Calculated properties

amorphous Si3N4 bearing 4.3 NH2 groups and 4.3 NH groups per square nanometer, Si atom (in F3Si; bonded to 3 F, and to N of the surface) of reacted SiF4 (split into F3Si (on N) and F (on Si)), adsorbate coverage of 0.86 per nm²
functional: HSE06 ΔSCF on r2SCAN+rVV10 geometries
remark: its lab check passed, but had no case like this; one small patch, and a learned potential made the glass; the surface is metastable, as it has a lower form; other products may be lower
Si 2p3/2 binding energy (referenced to the vacuum level of the adsorbate-free surface, calibrated to one measured line): 108.00 eV
Si 2p3/2 core-level shift with respect to the substrate line: 2.73 eV